Calculated properties

Calculations on Cr2GaN (R3m) with DFT (PBEsol) (remark: without LO-TO splitting) yield a highest optical phonon frequency at Γ of 565 cm^-1.
With HSE06 hybrid DFT, we obtain for the (100) surface plane of O8SrV3 (C2/m, No. 12) (d_slab = 8.6 Å) an E_vac − E_VBM of 6.68 eV.
Calculations on ZrRuCo2B (P4/mmm) with BEEF-vdW yield a density of states within about 0.4 eV of the Fermi energy of 0.474 states/eV per atom, an electron spin polarization in an energy window around EF of -37.04 % and a max. atomic spin moment ms of 0.542 μ_B.
Calculations on I3InSn (R-3, No. 148) with DFT (PBEsol) yield a cell volume per atom of 42.8 Å³/atom.